At the PET-OMat-S (machine-learned potential) level, orthorhombic Pb4SnS3TeSe in Imm2 shows a ΔEf of -0.47 eV atom⁻¹. At the PET-MAD-S 1.6 (machine-learned potential) level, monoclinic PdAu in Cm shows a ΔEf of -0.06 eV atom⁻¹.